DFT results

PtRbCsC₂ (P3m1, #156), (11-20)-oriented surface, thickness t = 5.5 Å
functional: PBEsol
ionization potential: 1.33 eV

Y3Ga2Sn2 (C2/m)
functional: r²SCAN+D3(BJ)
mean density of states in a window of roughly ±0.4 eV centred on E_F: 0.544 states/eV per atom

In₄AuAg₃O₈ (R-3m, #166)
functional: HSE06
crystallographic density D_x: 7.770 g/cc
mean nearest-neighbour distance: 2.101 Å
a-axis lattice constant: 6.599 Å
lattice constant c: 18.84 Å
mean interatomic distance between silver and its 2 nearest neighbouring atoms: 2.097 Å
mean interatomic distance between gold and its 2 nearest neighbouring atoms: 2.021 Å

Co₅Ge (Cmmm, #65), neutral Oᵢ, supercell of 36 atoms
functional: PBEsol
mean density of states in a window of roughly ±0.4 eV centred on E_F: 1.146 states/eV per atom
spin polarization ratio near the Fermi energy: -36.64 %
net μ_spin per cell: 36.17 Bohr magnetons
highest spin moment of any atom: 1.508 Bohr magnetons

SnSc₂N (P6₃/mmc, #194), (11-20)-oriented surface, thickness t = 6.5 Å
functional: r2SCAN
work function φ: 3.23 eV

PtCoSr₃O₆ (R-3c, #167), Ga_Pt, 1-in-4 replacement
functional: HSE06
remark: doubtful: it includes the strain energy of another functional's geometry
substitution energy E_sub: -1.85 eV

MgCu2O4 (Imma), neutral Cu vacancy (4-fold site), 28-atom cell
functional: PBEsol+DMFT
largest paramagnetic-state d-shell local moment at long times: 0.732 Bohr magnetons
largest instantaneous d-electron local moment: 0.999 Bohr magnetons

Zn₂MgS₂Te (Imm2, #44), (100)-oriented surface, thickness t = 10.0 Å
functional: rev-vdW-DF2
CBM depth below vacuum: 3.76 eV

SnLa₄Se₃ (I4/mmm, #139)
functional: r2SCAN
mean density of states in a window of roughly ±0.4 eV centred on E_F: 0.479 states/eV per atom

TlSmSe₂ (R-3m, #166), (11-20)-oriented surface, thickness t = 4.2 Å
functional: PBEsol
surface energy: 0.50 J m⁻²

FeNi₃ (P4/mmm, #123), Mn_Ni (next to 12 Ni), 1-in-24 replacement
functional: r2SCAN
substitution energy E_sub: -0.76 eV

AuY₈Ge₅ (I-4, #82), Ga_Ge (site 1 of 2), 1-in-10 replacement
functional: PBEsol
substitution energy E_sub: 1.12 eV

NiFe₂Hf₃ (P4/mmm, #123)
functional: r²SCAN-L
mean density of states in a window of roughly ±0.4 eV centred on E_F: 0.749 states/eV per atom

Ni3CuS8 (R-3), Zn substituting for Ni, 1 in 6
functional: PBEsol+DMFT
largest paramagnetic-state d-shell local moment at long times: 0.557 Bohr magnetons
largest instantaneous d-electron local moment: 1.165 Bohr magnetons

In₆Zr₅Y (Immm, #71), (001)-oriented surface, thickness t = 6.7 Å
functional: HSE06
mean density of states in a window of roughly ±0.2 eV centred on E_F: 0.899 states/eV per atom

In₄AgLa₅ (P4/mmm, #123)
functional: PBEsol
mean density of states in a window of roughly ±0.2 eV centred on E_F: 0.903 states/eV per atom
arithmetic mean of the Voigt and Reuss shear moduli: 18.15 GPa
polycrystalline Young's modulus (Hill): 48.56 GPa
elastic modulus C11: 59.60 GPa
elastic modulus C12: 37.58 GPa
elastic modulus C13: 54.27 GPa

CuLi₃Cl₄ (R3m, #160)
functional: r²SCAN+D3(BJ)
hole effective mass (harmonic mean over directions): 1.681 m0

Pt₄TiS₃Se₇ (P3m1, #156), P_S (site 1 of 3), 1-in-9 replacement
functional: HSE06+D3(BJ)
substitution energy E_sub: 0.45 eV

AlPdZr₂ (P4/mmm, #123), (110)-oriented surface, thickness t = 10.6 Å
functional: PBEsol
surface energy: 1.74 J m⁻²

Y3Sc3IrTe2 (P31m), neutral Ir interstitial, 27-atom cell, from the pure elements
functional: PBEsol
defect formation energy: 0.29 eV

Al₄CdAs₄S (R3m, #160), Ge_Al (site 3 of 4), 1-in-16 replacement
functional: r2SCAN
substitution energy E_sub: 2.02 eV

Fe₂UP₂ (P4/nmm, #129), Mn_Fe (4-fold site), doped with 12.5% manganese
functional: PBEsol
net μ_spin per cell: 0.000 Bohr magnetons
highest spin moment of any atom: 0.000 Bohr magnetons

Ru₄LiNa₃O₈ (C2/m, #12)
functional: PBEsol
E_f: -1.04 eV atom⁻¹

PdBaAs (P-6m2, #187), (11-20)-oriented surface, thickness t = 10.8 Å
functional: PBEsol
work function φ: 3.43 eV